Formula & Symmetry & Case & Theory & Conduction band minimum below the vacuum level [eV] \\
\hline
LaScO3 & P-6m2 & (11-20) surface, 17.8 Å film & DFT-PBEsol & 4.21 \\